MgLaCu2 (Fm-3m), +3.6% biaxial strain in the (111) plane; HSE06; calculated band gap 0.00 eV